crystal; space group; system; functional; remark; result
MgY2Te4; C2/m; (110) surface, 12.2 Å film; r2SCAN+D3(BJ)+SOC; -; calculated bandgap 1.56 eV
BaSr4Zn; P4/mmm; -; DFT (PBEsol); -; electronic density of states near the Fermi level (within about 0.4 eV) 1.225 states/eV per atom
rhombohedral Sn₄AgPd₂(101̄1) surface; R3̄m; 3.7 Å film; hybrid DFT (HSE06); -; calculated bandgap 0.00 eV
tetragonal Al₅Rh₂Hf; I4/mmm; neutral native Al interstitial (Alᵢ), 40-atom cell; OFR2; -; electronic density of states near the Fermi level (within about 0.4 eV) 0.329 states/eV per atom
YCo2Ge2; I4/mmm; (100) surface, 3.9 Å film; DFT (r2SCAN); -; surface formation energy 1.80 J/m²
rhombohedral In₄P₃Sb(112̄0) surface; R3m; 6.4 Å film; DFT (PBEsol); -; surface formation energy 0.59 J/m²
8H-zinc monosulfide; -; I at the S position (I(S)) (site 1 of 4), 1 in 32; hybrid DFT (HSE06); doubtful: it includes the strain energy of another functional's geometry; ΔE_sub 2.96 eV
ScOI; C2/m; sheet, 2 layers; HSE06+D3; -; conduction band minimum below the vacuum level 3.24 eV